First-principles data

## MnRuIr4 (space group P2/m)
PBEsol+DMFT results
maximum long-time d-shell magnetic moment in the paramagnetic phase: 1.850 μ_B
instantaneous d-shell moment (maximum over sites): 2.671 μ_B
effective mass enhancement: 2.216

## Mo2 S3 Te3 W1 (space group Cm)
LDA results
remark: doubtful
effective mass of electrons: 0.54 m₀

## Al7 Co1 Ni3 Rh3 (space group P1), Ni_{Al}⁰ (site 4 of 7), 28-atom host supercell
GGA-PBEsol results
DOS within ~0.4 eV of EF: 0.547 states/eV per atom

## Al2 Ga3 In1 P6 (space group Pmm2), Cd_{Al} (site 1 of 2), site fraction 1/4
r²SCAN results
lattice constant a: 3.913 Å
unit-cell parameter b: 3.909 Å
lattice constant c: 16.88 Å
average nearest-neighbor distance at the 4-coordinate dopant site: 2.530 Å
atomic volume change ΔΩ/Ω0: 1.682 %

## Ca1 Ge6 Mn4(001) surface (space group I-42m), slab thickness = 13.1 Å
GGA-PBEsol results
DOS within ~0.2 eV of EF: 0.499 states/eV per atom
spin polarization near the Fermi level: -51.46 %
largest single-site spin moment (m_max): 2.238 μ_B

## Br1 Cl1 Zr1 (space group R3m), atomically thin sheet, 3-layer
LDA results
remark: doubtful
ionisation energy: 4.26 eV

## CuAlSSe (space group I212121), Cl substituting for S, 1 in 8
HSE06 results
calculated width of the largest electronic gap close to EF: 2.479 eV
calculated ε(lowest unoccupied) − ε(highest occupied): 0.000 eV

## Co11Pb4Si (space group Pm-3m)
GGA-PBEsol results
V/N: 13.3 Å3/atom

## Ba2BiTaO6 (space group R-3), neutral O interstitial, 40-atom cell, from the pure elements
HSE06 results
remark: doubtful: it includes the strain energy of another functional's geometry
energy of formation: 0.81 eV

## B4 Hf3 Nb3 (space group Amm2)
mBEEF results
V/N: 13.2 Å3/atom

## Al3 Ti4 (space group Cmmm), Zn_{Al}, site fraction 1/12
PET-OMAD-S (machine-learned potential) results
substitution energy: 0.26 eV

## Co2AgCu2 (space group P3m1), Li substituting for Ag (site 2 of 2), 16.7% Li
PBEsol+DMFT results
maximum long-time d-shell magnetic moment in the paramagnetic phase: 1.093 μ_B
instantaneous d-shell moment (maximum over sites): 1.685 μ_B

## N3 Zr4(100) surface (space group I4/mmm), slab thickness = 4.5 Å
HSE06 results
remark: doubtful: it includes the strain energy of another functional's geometry
surface energy σ: 1.57 J m-2

## La3 O6 Sc1(010) surface (space group Amm2), slab thickness = 9.3 Å
r²SCAN+D3(BJ) results
electron affinity (EA): 1.52 eV

## Ag2 Ba1 In4 Pd1 (space group R-3m)
PET-MAD-S 1.6 (machine-learned potential) results
softest optical mode frequency at q = 0 (negative if unstable): 41.71 cm^-1

## Cd2 Hg1 S6 Zn3 (space group Pm), Cl_{S} (site 4 of 6), 8.33% Cl substitution
GGA-PBEsol results
calculated width of the largest electronic gap close to EF: 0.837 eV
calculated ε(lowest unoccupied) − ε(highest occupied): 0.000 eV